Simulation summary

CoSc2O (space group No. 166), under uniaxial strain of -2% in the [0001] direction / HSEsol / volume: 13.0 Å³ per atom
IrRh3Al12 (space group No. 44) / LDA (remark: doubtful: it includes the strain energy of another functional's geometry) / formation energy: -0.65 eV per atom
Ta2Mo5Co (space group Pmmm), on the lattice of W2Mo5Co / GGA-PBEsol / magnetic moment: 0.18 μB per atom
NbCo4Mo5 (space group P4/mmm), on the lattice of NbW4Mo5 / r²SCAN / mean distance to the nearest neighbour: 2.738 Å / mean distance from the Co site to its 8 nearest neighbours: 2.729 Å
NiPdAuZn3 (space group No. 139), +1.5% biaxial (110) strain at constant perpendicular cell length / HSEsol / calculated band gap: 0.00 eV
ZrRhPdPt (space group No. 47) / HSE / density of states within about 0.2 eV of the Fermi level: 0.491 states/eV per atom / mean Fermi velocity: 5.430 10⁵ m/s
scandium sesquiselenide (Sc2Se3) (space group No. 62) / r2SCAN+rVV10 / onset of strong absorption (10 per μm): 1.713 eV / reflectance at 589 nm: 35.69 % / refractive index at 589 nm: 3.851 / extinction coefficient at 193 nm: 1.695
ordered CdMnSe0.5Te1.5 (space group No. 156), with the lattice vectors of Cd2Zn2SeTe3 / HSE / calculated band gap: 1.47 eV